First-principles data

| crystal | space group | case | method | distance from Ga to its nearest atom (in the bulk, charge -1) [Å] | Löwdin charge of Ga (in the bulk, charge -1) [e] |
|---|---|---|---|---|---|
| SiC | No. 216 | Ga_Si at the Si core of the 90° Shockley partial dislocation, Burgers vector 1/6⟨112⟩, line along ⟨110⟩, glide plane (111), core structure: glide set, with the double-period reconstruction, one defect per 12.3 Å of line | r2SCAN meta-GGA | 2.00 | 0.53 |